1. the gas-phase reaction Ga(NEt2)3 → GaH(NEt2)2 + EtN=CHMe: CCSD(T)//PBE0-D3(BJ) (remark: not checked against measurements) ΔH(298 K) of reaction 92.0 kJ mol⁻¹
2. gas-phase reaction Mo(CO)5 + cyclo[NHSiH2NHSiH2] → MoH(cyclo[NSiH2NHSiH2])(CO)5, second reactant: a molecular model of a silazane ring of two Si; surface modeled: silicon nitride: PBE0-D3(BJ)//ωB97X-D3(BJ) (remark: not checked against measurements; a structure keeps a stray imaginary mode) molar reaction enthalpy ΔrH at T = 298 K 29.4 kJ mol⁻¹
3. gas-phase reaction Zn(iBu)Cl → ZnHCl + Me2C=CH2: ωB97M-V//PBE0-D3(BJ) (remark: not checked against measurements) ΔH(298 K) of reaction 91.3 kJ mol⁻¹, reaction Gibbs energy, ΔrG, at T = 298 K and p = 1 bar 46 kJ mol⁻¹, reaction Gibbs energy, ΔrG, at T = 500 K and p = 1 bar 13 kJ mol⁻¹, reaction Gibbs energy, ΔrG, at T = 700 K and p = 1 bar -20 kJ mol⁻¹
4. the gas-phase reaction Ni(acac)2 → Ni(acac) + acac, acac: acetylacetonate: r2SCAN-D4//PBE0-D3(BJ) (remark: not checked against measurements; the program warned about an electronic state; a ground state's spin is unsure) enthalpy change for the reaction at 298 K 395.8 kJ mol⁻¹
5. gas-phase ligand exchange between MoO2I2 and Zn(C2H5)2 to form MoO2(C2H5)I and Zn(C2H5)I: PW6B95-D3(BJ)//ωB97X-D3(BJ) (remark: not checked against measurements) molar reaction enthalpy ΔrH at T = 298 K -64.7 kJ mol⁻¹
6. the gas-phase reaction CH3C(CH3)C(CH3)CH3 → CH3C(CH3)CCH3 + CH3: optB88-vdW//PBE0-D3(BJ) (remark: not checked against measurements) enthalpy change for the reaction at 298 K 384.3 kJ mol⁻¹
7. gas-phase reaction Cr(Me-amd)3 + H2O → Cr(OH)(Me-amd)2 + HMe-amd, Me-amd: N,N'-dimethylacetamidinato: PBE0-D3(BJ) (remark: not checked against measurements) ΔH(298 K) of reaction 63.8 kJ mol⁻¹, reaction entropy at 298 K and 1 bar 16 J/(mol K)
8. the gas-phase reaction B(OMe)3 + NH3 → B(NH2)(OMe)2 + MeOH: ωB97M-V//PBE0-D3(BJ) (remark: not checked against measurements) ΔH(298 K) of reaction 35.9 kJ mol⁻¹, reaction Gibbs energy, ΔrG, at T = 298 K and p = 1 bar 29 kJ mol⁻¹, reaction Gibbs energy, ΔrG, at T = 500 K and p = 1 bar 23 kJ mol⁻¹, reaction Gibbs energy, ΔrG, at T = 700 K and p = 1 bar 16 kJ mol⁻¹
9. the gas-phase reaction YMe3 + H2O → YMe2(OH) + CH4: ωB97M-V//PBE0-D3(BJ) (remark: not checked against measurements) ΔH(298 K) of reaction -201.7 kJ mol⁻¹, reaction Gibbs energy, ΔrG, at T = 298 K and p = 1 bar -202 kJ mol⁻¹, reaction Gibbs energy, ΔrG, at T = 500 K and p = 1 bar -202 kJ mol⁻¹, reaction Gibbs energy, ΔrG, at T = 700 K and p = 1 bar -202 kJ mol⁻¹
10. homogeneous gas-phase protolytic reaction between ScBr3 and HI producing ScBr2I and HBr: r2SCAN-D4//ωB97X-D3(BJ) (remark: the same calculation in ωB97M-V missed its lab check on transition metals' reaction enthalpies) molar reaction enthalpy ΔrH at T = 298 K 11.9 kJ mol⁻¹
11. gas-phase reaction SiCl3CH2CHCH2 → CH2CHCH2 + SiCl3: PBE0-D3(BJ) (remark: not checked against measurements) enthalpy change for the reaction at 298 K 304.0 kJ mol⁻¹, reaction entropy at 298 K and 1 bar 169 J/(mol K)
12. gas-phase reaction SnH3(NHMe) → SnH2 + MeNH2: PBE0-D3(BJ) (remark: not checked against measurements) ΔH(298 K) of reaction 67.9 kJ mol⁻¹, reaction entropy at 298 K and 1 bar 141 J/(mol K)